Calculated properties

## [Cu(C$_{2}$H$_{4}$NO$_{2}$)(H$_{2}$O)] in water, T-shaped, singlet, ligand bound by 1 O on N and 1 carbonyl O, protonated at amide N; ligand, in any protonation state: acetohydroxamate
B3LYP-D4/C-PCM with 12 explicit outer waters results
mean bond length from Cu to the ligand's O on N: 1.959 Å
mean interatomic distance from Cu to the ligand's carbonyl O: 2.246 Å
mean Cu–O(water) bond distance: 1.939 Å
number of hydrogen bonds donated to outer-sphere water molecules: 3
H-bond count with outer waters (solute as acceptor): 5